Simulation summary

compound  system  theory  remark  result
amorphous phase of InGaZnO4 (270 K/ps quench)  O atom (bonded to 1 In, 1 Ga and 1 Zn at 1.83 to 2.18 Å), pristine, quenched model 3  LAK on r2SCAN geometries  such values missed their lab check; a learned potential made the glass  quadrupole coupling C_Q of ¹⁷O -4.12 MHz
amorphous Ga2O3  O atom (bonded to 3 Ga at 1.82 to 1.86 Å), pristine, quenched model 3  LAK on r2SCAN geometries  such values missed their lab check; a learned potential made the glass  quadrupole coupling C_Q of ¹⁷O 4.47 MHz
In-Ga-Zn oxide (amorphous, 3:1:1 metal atomic ratio)  O atom (bonded to 2 In and 1 Ga; 3.21 Å from the defect) at an O vacancy (charge 0; the missing O was bonded to 2 In, 1 Ga and 1 Zn; nearest metals In at 1.4 Å, Ga at 1.7 Å, Zn at 2.5 Å, In at 2.5 Å and In at 3.7 Å)  HSE06 on r2SCAN geometries  such values missed their lab check; a learned potential made the glass  quadrupole coupling C_Q of ¹⁷O 4.73 MHz
amorphous In-Ga-Zn oxide (In:Ga:Zn = 1:3:2)  O atom (bonded to 1 In and 2 Ga; 2.67 Å from the defect) at interstitial H (charge +1; as a hydroxyl; nearest metals Ga at 2.5 Å, Ga at 2.6 Å, In at 2.9 Å, In at 3.3 Å and Zn at 3.5 Å)  LAK on r2SCAN geometries  such values missed their lab check; a learned potential made the glass  quadrupole coupling C_Q of ¹⁷O 3.75 MHz
In-Ga-Zn oxide (amorphous, 10:1:1 metal atomic ratio)  O atom (bonded to 4 In; 3.25 Å from the defect) at an O vacancy (charge 0; the missing O was bonded to 3 In; nearest metals In at 1.9 Å, In at 2.0 Å, In at 2.3 Å, In at 3.5 Å and In at 3.8 Å)  r²SCAN  such values missed their lab check; a learned potential made the glass; it may ionize in a larger cell  quadrupole coupling C_Q of ¹⁷O 3.08 MHz; field-gradient asymmetry η 0.32
amorphous In-Zn oxide (In:Zn = 1:3)  O atom (bonded to 4 Zn; 3.13 Å from the defect) at an O vacancy holding one H (charge -1; as H on metal; the missing O was bonded to 1 In and 3 Zn; nearest metals In at 1.4 Å, Zn at 1.8 Å, Zn at 2.1 Å, Zn at 2.7 Å and Zn at 3.3 Å)  r²SCAN  such values missed their lab check; a learned potential made the glass; it may ionize in a larger cell; metals trap two of the electrons, and in HSE06 such forms are almost never as stable as charge +1  quadrupole coupling C_Q of ¹⁷O -2.21 MHz; field-gradient asymmetry η 0.18
In-Ga-Zn oxide (amorphous, 1:3:6 metal atomic ratio)  O atom (bonded to 1 Ga and 2 Zn; to 1 Ga and 3 Zn without the defect; 2.85 Å from the defect) at interstitial H (charge +1; as a hydroxyl; nearest metals Ga at 2.4 Å, Zn at 2.6 Å, Zn at 2.7 Å, Zn at 2.8 Å and Ga at 3.2 Å)  HSE06 on r2SCAN geometries  such values missed their lab check; a learned potential made the glass  quadrupole coupling C_Q of ¹⁷O 4.97 MHz
In-Ga-Zn oxide (amorphous, 2:2:1 metal atomic ratio)  O atom (bonded to 1 In, 2 Ga and 1 Zn at 1.92 to 2.48 Å), pristine, quenched model 7  r²SCAN  such values missed their lab check; a learned potential made the glass  quadrupole coupling C_Q of ¹⁷O -2.36 MHz; field-gradient asymmetry η 0.78
amorphous In-Zn oxide (In:Zn = 5:1)  O atom (bonded to 4 In; 3.70 Å from the defect) at interstitial H (charge -1; as a hydroxyl; nearest metals In at 2.7 Å, In at 2.8 Å, In at 2.8 Å, In at 2.8 Å and In at 2.9 Å)  LAK on r2SCAN geometries  such values missed their lab check; a learned potential made the glass; metals trap two of the electrons, and in HSE06 such forms are almost never as stable as charge +1; includes a lasting rearrangement of the glass  quadrupole coupling C_Q of ¹⁷O 1.47 MHz
In-Ga-Zn oxide (amorphous, 1:1:2 metal atomic ratio)  O atom (bonded to 1 In and 3 Zn; 3.33 Å from the defect) at an O vacancy (charge 0; the missing O was bonded to 1 In, 1 Ga and 2 Zn; nearest metals Zn at 1.6 Å, Zn at 1.7 Å, In at 2.1 Å, Ga at 2.9 Å and Ga at 3.7 Å)  LAK on r2SCAN geometries  such values missed their lab check; a learned potential made the glass; includes a lasting rearrangement of the glass  quadrupole coupling C_Q of ¹⁷O 1.96 MHz
In-Ga-Zn oxide (amorphous, 4:2:3 metal atomic ratio)  O atom (bonded to 2 In and 2 Zn; 3.15 Å from the defect) at interstitial H (charge -1; as H on metal; nearest metals Zn at 1.6 Å, In at 1.9 Å, In at 2.4 Å, In at 3.1 Å and In at 3.2 Å)  HSE06 on r2SCAN geometries  such values missed their lab check; a learned potential made the glass; usually not the lowest form at this charge; includes a lasting rearrangement of the glass  quadrupole coupling C_Q of ¹⁷O 2.61 MHz
In-Ga-Zn oxide (amorphous, 5:1:6 metal atomic ratio)  O atom (bonded to 2 In and 1 Zn at 1.93 to 2.12 Å), pristine, quenched model 4  r2SCAN with semicore states  such values missed their lab check; a learned potential made the glass  quadrupole coupling C_Q of ¹⁷O 4.94 MHz
amorphous In-Zn mixed oxide with a molar In-to-Zn ratio of 2:1  O atom (bonded to 2 In and 1 Zn; 2.97 Å from the defect) at interstitial H (charge -1; as H on metal; nearest metals In at 1.9 Å, In at 2.1 Å, In at 3.6 Å, In at 3.7 Å and In at 3.8 Å)  LAK on r2SCAN geometries  such values missed their lab check; a learned potential made the glass; usually not the lowest form at this charge  quadrupole coupling C_Q of ¹⁷O 4.67 MHz
In-Ga-Zn oxide (amorphous, 1:4:1 metal atomic ratio)  O atom (bonded to 1 In, 1 Ga and 2 Zn at 1.88 to 2.14 Å), pristine, quenched model 1  LAK on r2SCAN geometries  such values missed their lab check; a learned potential made the glass  quadrupole coupling C_Q of ¹⁷O -1.04 MHz
In-Ga-Zn oxide (amorphous, 5:1:3 metal atomic ratio)  O atom (bonded to 3 In; 3.75 Å from the defect) at interstitial H (charge +1; as a hydroxyl; nearest metals In at 2.6 Å, Zn at 2.6 Å, In at 2.6 Å, In at 2.6 Å and In at 2.7 Å)  r²SCAN  such values missed their lab check; a learned potential made the glass  quadrupole coupling C_Q of ¹⁷O 5.46 MHz; field-gradient asymmetry η 0.07
In-Ga-Zn oxide (amorphous, 2:1:2 metal atomic ratio)  O atom (bonded to 1 Ga and 2 Zn at 1.80 to 1.94 Å), pristine, quenched model 4  HSE06 on r2SCAN geometries  such values missed their lab check; a learned potential made the glass; the sign means little, as η is near 1  quadrupole coupling C_Q of ¹⁷O 5.07 MHz